formula	case	method	remark	electric quadrupole coupling constant C_Q of the O-17 nucleus [MHz]
InGaZnO4 in the amorphous state	O atom (bonded to 1 In, 2 Ga and 1 Zn; to 2 Ga and 1 Zn without the defect; 3.10 Å from the defect) at an O vacancy holding one H (charge -1; as H on metal; the missing O was bonded to 1 In and 2 Ga; nearest metals Ga at 1.5 Å, Zn at 1.6 Å, Zn at 2.3 Å, Ga at 2.5 Å and Ga at 3.0 Å)	LAK on r2SCAN geometries	such values missed their lab check; a learned potential made the glass; metals trap two of the electrons, and in HSE06 such forms are almost never as stable as charge +1	3.18